Computed values

When W3Ag (space group P2/m) is calculated with PET-OMAD-S (machine-learned potential), the volume per atom is 15.9 A^3/atom.

We ran SevenNet-l3i5+D3(BJ) (machine-learned potential) on InSc3O6 (space group R3) and found that its enthalpy of formation is -3.10 eV per atom.

We ran PBE+D2 on a nanosheet of MnTiCl6 (+1.2% biaxial strain in its plane) and found that its conduction band minimum below the vacuum level is 5.62 eV.

We ran DFT-PBEsol on CeAlGe (space group I4_1md) (-1.5% uniaxial strain along [100]) and found that its volume per atom is 21.5 A^3/atom.